[r2SCAN meta-GGA] Ba2H3PO3(HPO3)2 (P1), without spin polarization: density = 3.26 g/cm³, cohesion energy = 4.76 eV per atom
[DFT (PBE)] KH3F4 (R-3c): density = 1.83 g/cm³, energy above the convex hull of competing phases = 1 meV per atom, cohesion energy = 3.52 eV per atom
[DFT (PBE)] alpha-ZrSi (Pnma): density = 5.58 g/cm³, energy above the convex hull of competing phases = -92 meV per atom, cohesion energy = 6.32 eV per atom, density of states at the Fermi energy = 0.25 per eV per atom [experimental value: density 5.56 g/cm³ (B27 orthorhombic)]
[DFT (PBE)] Eu2VO4 (I4/mmm): density = 7.66 g/cm³, energy above the convex hull of competing phases = -19 meV per atom, cohesion energy = 5.92 eV per atom, density of states at the Fermi energy = 1.31 per eV per atom
[r2SCAN meta-GGA] Li6Pt3Sn (R3m): density = 8.47 g/cm³, energy above the convex hull of competing phases = 26 meV per atom, cohesion energy = 3.56 eV per atom, density of states at the Fermi energy = 0.30 per eV per atom
[DFT (PBE)] Mn3Zn (Pm-3n): density = 7.86 g/cm³, energy above the convex hull of competing phases = 139 meV per atom, cohesion energy = 3.08 eV per atom, density of states at the Fermi energy = 0.96 per eV per atom
[r2SCAN meta-GGA] PdHg (Pnma): density = 13.87 g/cm³, energy above the convex hull of competing phases = 42 meV per atom, cohesion energy = 2.46 eV per atom, density of states at the Fermi energy = 0.29 per eV per atom [experimental value: PdHg (potarite, P4/mmm): density 15.03 g/cm³]
[r2SCAN meta-GGA] Sc3PdGa5 (P-62m), no spin: density = 6.27 g/cm³, cohesion energy = 4.17 eV per atom, density of states at the Fermi energy = 0.262 per eV per atom
[DFT (PBE)] La2Y2N2S3 (C2/m): density = 4.57 g/cm³, energy above the convex hull of competing phases = 39 meV per atom, cohesion energy = 6.01 eV per atom
[r2SCAN meta-GGA] CaAlSiH (P3m1): density = 2.29 g/cm³, energy above the convex hull of competing phases = 5 meV per atom, cohesion energy = 3.64 eV per atom
[r2SCAN meta-GGA] NaBiCu2O4 (Fmm2): density = 6.86 g/cm³, energy above the convex hull of competing phases = 65 meV per atom, cohesion energy = 3.87 eV per atom, density of states at the Fermi energy = 0.05 per eV per atom
[r2SCAN+rVV10] AuCrS2 (R-3m): density = 6.86 g/cm³, energy above the convex hull of competing phases = -60 meV per atom, cohesion energy = 4.17 eV per atom
[r2SCAN meta-GGA] Ag7CuAs4O14Cl (Cc): density = 5.99 g/cm³, energy above the convex hull of competing phases = 10 meV per atom, cohesion energy = 3.71 eV per atom
[r2SCAN meta-GGA] LiLuOF2 (P4/nmm): density = 7.11 g/cm³, energy above the convex hull of competing phases = 57 meV per atom, cohesion energy = 5.80 eV per atom
[r2SCAN meta-GGA] CaRhBi (I4/mmm), without spin polarization: density = 8.09 g/cm³, cohesion energy = 3.92 eV per atom, density of states at the Fermi energy = 0.871 per eV per atom
[r2SCAN meta-GGA] NaPF6 (R-3): density = 2.77 g/cm³, cohesion energy = 4.18 eV per atom [experimental value: NaPF6 (Fm-3m): density 2.369 g/cm³ (298 K)]
[r2SCAN meta-GGA] AcSiO2N (Cmc2_1): density = 6.89 g/cm³, cohesion energy = 6.48 eV per atom
[DFT (PBE)] alpha-MgSO4: density = 2.87 g/cm³, energy above the convex hull of competing phases = -53 meV per atom, cohesion energy = 4.76 eV per atom [experimental value: density 2.96 g/cm³ (orthorhombic); MgSO4 (phase not stated): cohesive energy 2708.1 kJ/mol, or 4.6779 eV per atom (298 K)]
[r2SCAN meta-GGA] Zr4CuP5 (P-3m1): density = 5.44 g/cm³, energy above the convex hull of competing phases = 70 meV per atom, cohesion energy = 5.58 eV per atom, density of states at the Fermi energy = 0.35 per eV per atom
[r2SCAN meta-GGA] IrTlGe4 (I4/mcm): density = 8.47 g/cm³, energy above the convex hull of competing phases = 166 meV per atom, cohesion energy = 4.09 eV per atom, density of states at the Fermi energy = 0.22 per eV per atom
[DFT (PBE)] delafossite AgLuO2: density = 8.14 g/cm³, energy above the convex hull of competing phases = -8 meV per atom, cohesion energy = 5.48 eV per atom
[r2SCAN meta-GGA] Cs2AgCuO4 (Amm2): density = 4.49 g/cm³, energy above the convex hull of competing phases = 9 meV per atom, cohesion energy = 3.38 eV per atom
[r2SCAN meta-GGA] CsCoFeO4 (I-4): density = 3.75 g/cm³, energy above the convex hull of competing phases = 24 meV per atom, cohesion energy = 4.59 eV per atom
[DFT (PBE)] HfTa2IrGe (P4/nmm): density = 14.99 g/cm³, energy above the convex hull of competing phases = 77 meV per atom, cohesion energy = 7.27 eV per atom, density of states at the Fermi energy = 0.65 per eV per atom
[r2SCAN+rVV10] RaZrS3 (Pm-3m): density = 5.36 g/cm³, energy above the convex hull of competing phases = 6 meV per atom, cohesion energy = 5.50 eV per atom
[r2SCAN meta-GGA] CsRbTe (Pnma): density = 3.86 g/cm³, energy above the convex hull of competing phases = -18 meV per atom, cohesion energy = 2.47 eV per atom
[r2SCAN+U+rVV10] FeTiF8 (Pmn21): density = 3.48 g/cm³, energy above the convex hull of competing phases = 35 meV per atom
[DFT (PBE)] Cs5Cl4 (C2/m): density = 2.93 g/cm³, energy above the convex hull of competing phases = 37 meV per atom, cohesion energy = 2.78 eV per atom, density of states at the Fermi energy = 0.18 per eV per atom
[r2SCAN meta-GGA] CaYMnGe2 (Cmcm): density = 4.99 g/cm³
[r2SCAN meta-GGA] thiospinel Ni2CoS4 (Fd-3m): density = 4.71 g/cm³, energy above the convex hull of competing phases = 38 meV per atom, cohesion energy = 4.18 eV per atom, density of states at the Fermi energy = 0.39 per eV per atom
[r2SCAN+rVV10] Fe2AsSe3 (C2/m): density = 7.20 g/cm³, cohesion energy = 3.79 eV per atom, density of states at the Fermi energy = 0.06 per eV per atom
[r2SCAN meta-GGA] Au3BO3 (R-3c): density = 10.63 g/cm³, energy above the convex hull of competing phases = 122 meV per atom, cohesion energy = 4.41 eV per atom